First-principles data

MS-PBEl run on Ba₂Mg₂BiAsH₂ (P2₁/m) finished: hole mass (harmonic mean over directions) = 0.448 m_e
GGA-PBEsol run on ordered In₀.₈Al₀.₂P₀.₈Sb₀.₂ (Cm) (remark: doubtful: it relaxed to a cell whose proportions differ from the given one's by over 8%) finished: volume = 26.0 Å³ per atom
r²SCAN run on CaYRhPd (F4̄3m), Ni incorporated on the Pd sublattice, on 1 of 8 sublattice sites finished: density of states within about 0.4 eV of the Fermi level = 0.441 states/eV per atom
EAM (force field) run on Zr3Au (P4/mmm), (110) surface, 4.5 Å film finished: surface energy = 1.30 J/m²
r²SCAN run on SrCa2Cu2 (Cc), neutral Ca vacancy (3-fold site), 30-atom cell, from the pure elements finished: formation energy = 1.38 eV
HSE run on FeAl₆ (Cmcm), Sn incorporated on the Fe sublattice, 25% Sn-doped finished: density of states within about 0.4 eV of the Fermi level = 0.333 states/eV per atom
rev-vdW-DF2 run on ordered InP₀.₅Sb₀.₅ (P3m1), S incorporated on the P sublattice, on 1 of 9 sublattice sites finished: density of states within about 0.4 eV of the Fermi level = 0.138 states/eV per atom
r²SCAN run on Yb₂O₂S (P3̄m1), neutral O vacancy defect, 30-atom host supercell finished: mean outward shift of the defect site's first shell of neighbours = 0.205 Å, largest shift of a host atom = 0.272 Å
r2SCAN0 run on ordered ZnSe₀.₁₂₅Te₀.₈₇₅ (P3m1) finished: calculated widest gap near the Fermi level = 2.606 eV, calculated gap between filled and empty levels = 2.606 eV
LDA run on CaS₂O₆, Sc incorporated on the Ca sublattice in a sheet, on 1 of 4 sublattice sites finished: ionization potential = 2.79 eV
HSE run on WFePt₂(100) (I4/mmm), 7.5 Å thin film (remark: doubtful: it includes the strain energy of another functional's geometry) finished: surface energy = 2.54 J/m²
r²SCAN run on Sn₂HgBi₂ (P1̄) finished: density of states within about 0.2 eV of the Fermi level = 0.439 states/eV per atom